Computed values

Formula & System & Method & Remark & Shortest P-Rh distance from the solute [Å] & q$_{Bader}$ of the P solute [e] & Voronoi cell volume of the P solute [Å3] \\
\hline
P at the Σ3 (111)[1-10] symmetric tilt grain boundary in fcc Rh & most stable site, one solute atom per 0.75 nm² & r²SCAN & - & 2.50 & -0.09 & 13.3 \\
P at the coincidence interface of Rh(111) with β-Si3N4(0001) & most stable site, one solute atom per 1.56 nm², matched at 25:3 surface cells, rotated by 30°, Si3N4 strained by 2% and 2% & r²SCAN & an idealized interface, with no sites tried inside the Si3N4 & 2.35 & 0.10 & 13.6 \\